First-principles data

Calculations on the surface reaction CH3CH(CH)NC(CH3)NCH(CH3)CH3(ads) + O(ads) → CH3CH(CH)NC(CH3)NCH(CH2)CH3(ads) + OH(ads) on Co(0001) with RPBE//rev-vdW-DF2 (remark: not checked against measurements) yield a reaction energy for separately adsorbed reactants and products of 0.63 eV.
Calculations on the intrinsic SF on (111) in CdTe (F-43m) (ε∥ = −2% (biaxial, in-plane, tension positive)) with LDA on r2SCAN geometries yield a change in electron potential energy across the fault in the direction of the cation face of -0.007 eV.
Calculations on a Ga atom (bonded to 4 O at 1.81 to 1.92 Å) in a-InGaZnO4 (pristine structure from quench run 2) with r2SCAN with semicore states (remark: such values missed their lab check; a learned potential made the glass) yield a quadrupole interaction constant C_Q of the ⁷¹Ga nucleus of -18.0 MHz.
With r2SCAN, we obtain for the N-N pair (interstitial N) in Ru (P63/mmc) (96-site supercell) (remark: not checked against measurements; may not be converged with the k-mesh) a binding energy of the lowest-energy configuration found (positive = attractive) of 0.007 eV.
Calculations on a gain peak (mostly the C-C stretch of CH bonded to two C and Hf) in the infrared difference spectrum (after less before, reacting groups only, field normal to the surface, 20 cm-1 line width) of the step O-H* + Hf(MeCp)2Me(OMe) → O-Hf(MeCp)2(OMe)* + CH4 on α-cristobalite SiO2(101) slab bearing 4.9 single silanols (≡Si-OH) per square nanometer of surface (in-plane cell area of 1.6 nm²) with r2SCAN+rVV10 (remark: not checked against measurements; the product may have lower forms) yield an increase in infrared intensity per cell (equivalent single line of the same height) of 2.2 km/mol.
Calculations on Nb on Hf's site beside a vacancy of S in free-standing monolayer 1T-HfS2 with dielectric-dependent range-separated hybrid r2SCAN (remark: such values missed their lab check) yield a double donor level (+2/+1) above Ev of 1.50 eV, a double donor level (+2/+1) below Ec of 1.56 eV, a (+2/+1) transition level referenced to vacuum of -6.00 eV, a donor level (+1/0) above Ev of 1.99 eV, a donor level (+1/0) below Ec of 1.06 eV and a (+1/0) transition level referenced to vacuum of -5.50 eV.
Calculations on wurtzite ZnO with 4.17% Na and 4.17% Al on the cation sublattice (fully relaxed, single Zn44Na2Al2O48 SQS) with r2SCAN+rVV10 yield an effective coordination number of Zn of 4.0, an average bond distance of Zn to its bonded neighbors of 1.966 Å, an effective coordination number of Na of 4.0, an average bond distance of Na to its bonded neighbors of 2.185 Å, an effective coordination number of Al of 4.0 and an average bond distance of Al to its bonded neighbors of 1.787 Å.
With rev-vdW-DF2, we obtain for the elementary step Al(C2H5)Cl2* + * → AlCl2* + C2H5* on Al-terminated Al3Ta(110) (remark: this method puts whole depositions too far uphill) a reaction energy for separately adsorbed reactants and products of 0.60 eV.
Calculations on wurtzite GaN with 25% Sr and 25% Hf on the cation sublattice (0 GPa, Ga24Sr12Hf12N48 quasirandom supercell, single configuration, one polar domain) with LDA (remark: not checked against measurements) yield a stiffness tensor element c11 of 193 GPa, a stiffness tensor element c12 of 123 GPa, a stiffness tensor element c13 of 96 GPa, a stiffness tensor element c33 of 155 GPa and a stiffness tensor element c44 of 54 GPa.
With r2SCAN, we obtain for interstitial O2 in amorphous In-Zn-O (In:Zn = 2:1) (at a site beside a void where it rests at charge 0 as a triplet O2 molecule, with O bonded to no metal, and O bonded to Zn at 2.27 Å, Zn at 2.45 Å) (remark: a learned potential made the glass; not checked against measurements, and a related check on crystals missed; one site in one model; in a larger cell the conduction band may take its electrons) an effective U parameter (correlation energy) of -0.03 eV.
With r2SCAN+rVV10, we obtain for HfO2 with the monoclinic P21/c structure and dual cation substitution by Sc (6.25%) and W (3.12%) (fully relaxed, single Hf29Sc2WO64 SQS) (remark: not checked against measurements) a Hill-averaged bulk modulus of 186 GPa and a shear modulus (Voigt–Reuss–Hill average) of 102 GPa.
Calculations on an O atom (bonded to 3 Ga; 3.54 Å from the defect) at interstitial H (charge -1; as a hydroxyl; nearest metals Ga at 2.6 Å, Ga at 2.6 Å, Ga at 2.7 Å, Ga at 2.8 Å and Ga at 2.8 Å) in amorphous In-Ga oxide (In:Ga = 1:5) with r2SCAN (remark: not checked against measurements; a learned potential made the glass; metals trap two of the electrons, and in HSE06 such forms are almost never as stable as charge +1; includes a lasting rearrangement of the glass; without the cell's charged background, about 0.2 eV higher per unit of positive charge; with the core hole its sign may differ) yield an initial-state O 1s core-level binding energy shift relative to the O average in the defect-free film of 0.26 eV and an initial-state oxygen 1s core-electron binding energy minus that of the same atom without the defect of 0.00 eV.
Calculations on Hf(HN(CH3)2)(NH2)Cp adsorbed on Hf/N-terminated HfN(100) with rev-vdW-DF2 (remark: the program warned about an electronic state) yield a total net Bader charge summed over the adsorbate atoms of -0.04 e, a Δφ on adsorption at 1.54 nm² per adsorbate of -0.29 eV and a highest harmonic vibrational frequency of the adsorbate of 3407 1/cm.
With HSE06 ΔSCF on r2SCAN geometries, we obtain for amorphous In-Ga-Zn oxide (In:Ga:Zn = 2:3:1) (defect-free, quenched sample 1) (remark: such values missed their lab check; a learned potential made the glass) a change in the average core-level separation Eb(O 1s) − Eb(In 3d) compared with the In2O3 crystal of 0.28 eV, an offset of the mean oxygen 1s minus gallium 2p binding-energy difference from the crystalline beta-Ga2O3 value of -0.36 eV and a change in the average core-level separation Eb(O 1s) − Eb(Zn 2p) compared with the ZnO crystal of -0.06 eV.
With DD-r2SCAN, we obtain for an O vacancy (V_O) in beta-Ga2O3 (C2/m) (O site with 4 Ga ligands, mean bond length 2.01 Å, net spin moment 0 μB when the charge is +2 and 1 μB when it is +1, metastable geometry at charge +1) (remark: one charge is never the lowest (negative U); the host also self-traps holes; such values missed their lab check) a PL FWHM (0 K, hole capture, initial charge +1) of 0.55 eV.
With HSE06 on r2SCAN geometries, we obtain for an O atom (bonded to 2 In, 1 Ga and 1 Zn at 1.97 to 2.25 Å) in a-In–Ga–Zn–O with cation ratio In:Ga:Zn = 2:1:2 (pristine structure from quench run 2) (remark: such values missed their lab check; a learned potential made the glass) a ¹⁷O quadrupole coupling constant (C_Q) of 2.85 MHz.